DFT (r2SCAN) predicts that hexagonal germanium dioxide has an electron band mass of 0.41 mₑ.